With DFT (PBEsol), we obtain for hexagonal YSc3B8 (P6/mmm) an average DOS within approximately ±0.4 eV of the Fermi level of 0.304 states/eV per atom and a mixing enthalpy with respect to P6/mmm YB2 and P6/mmm ScB2 of 23.85 meV per atom.
Calculations on the (11-20) surface of SbAs (R3m) (18.3 Å film) with PBEsol+D3(BJ) (remark: doubtful: it includes the strain energy of another functional's geometry) yield a surface energy per unit area of 1.0 J/m^2.
With DFT (PBEsol), we obtain for the (111) surface of fluorite-type CoSi2 (Fm-3m) (12.4 Å film) a work function Φ of 5.1 eV. Measurements on CoSi2 (Fm-3m) find a work function of 4.4 eV (approximate mid-value of reported values).
Calculations on the (100) surface of orthorhombic Al5P3As2 (Imm2) (film thickness 7.9 Å) with RPBE (remark: doubtful: it includes the strain energy of another functional's geometry) yield a surface energy per unit area of 0.7 J/m^2.
With DFT (PBEsol), we obtain for orthorhombic zinc silicon nitride a theoretical energy band gap of 3.4 eV.
With DFT-LDA, we obtain for orthorhombic InGaTe2 (I222) (remark: doubtful: the cell and its end members may not have kept one structure) a mixing enthalpy with respect to I4/mcm InTe and I4/mcm GaTe of 8.217 meV per atom.
With DFT (PBEsol), we obtain for the (11-20) surface of trigonal CdHg2Se3 (P3m1) (film thickness 6.5 Å) a theoretical energy band gap of 0.9 eV.
With DFT (PBEsol), we obtain for the (11-20) surface of hexagonal CoPd (P-6m2) (film thickness 6.6 Å) a magnetic moment per atom of 1.1 Bohr magnetons per atom.
With HSE06@PBE, we obtain for rhombohedral yttrium orthoaluminate (YAlO3) (R3) a theoretical largest Eg near the Fermi energy of 5.870 eV and a theoretical HOMO-LUMO gap of 5.870 eV.
With DFT (PBE), we obtain for trigonal InAlP2 (P3m1) a unit-cell parameter a of 4.042 Å and a lattice parameter c of 6.656 Å.
Calculations on orthorhombic ScBi3O4Se2 (Amm2) with DFT (PBEsol) yield a formation energy of -1.5 eV atom⁻¹.
With DFT (PBE), we obtain for the Zn_Pt defect (site 3 of 4) in monoclinic NbMoPt4Si6 (Pm) (1 in every 8 substituted) (remark: doubtful: it includes the strain energy of another functional's geometry) a substitutional energy of 1.5 eV.
Calculations on the (111) surface of L12 Cu3Pt (film thickness 4.2 Å) with DFT (PBEsol) yield a mean nearest-neighbor separation of 2.526 Å, a slab thickness d between the centres of the outermost atoms of 2.144 Å and a closest atom–atom distance of 2.518 Å.
With SCAN, we obtain for CsK3Hg4Sb4 (P2/m) (remark: doubtful: it includes the strain energy of another functional's geometry) a formation energy of -0.5 eV atom⁻¹.
Calculations on a thin film exposing the (101) face of NiFe (approximately 10 Å thick, with Mn on the outermost Fe sites) with DFT (PBE) yield an average DOS within approximately ±0.2 eV of the Fermi level of 0.751 states/eV per atom, a spin polarisation near the Fermi level of -42.18 % and a maximum site-projected spin moment of 3.475 Bohr magnetons.
With r2SCAN meta-GGA, we obtain for the (11-20) surface of MgZnSSe (R3m) (4.0 Å film) a surface energy per unit area of 0.4 J/m^2.